When Li₂Ag₂TiS₄ [No. 121] is calculated with DD-r²SCANH, the calculated energy gap is 2.92 eV.
We ran WC on LaYO2F2 [P4mm] and found that its calculated energy gap is 4.32 eV.